Simulation summary

| formula | system | theory | remark | -1/-2 trap level above the valence band edge of 4H-SiC [eV] | (-1/-2) level below EC of 4H-SiC [eV] | Et − Ev (-1/-2), a-SiO2 [eV] | (-1/-2) charge transition level below the CBM of amorphous SiO2 [eV] |
|---|---|---|---|---|---|---|---|
| a C vacancy near the interface of SiO2 on 4H-SiC(11-20) | 2.3 Å into the 4H-SiC from interface 1, at a site bonded to 4 Si | HSE06 | one site in one model; involves a charge that breaks a bond of the interface's own; this method missed its lab check | 3.09 | 0.04 | 5.49 | 1.98 |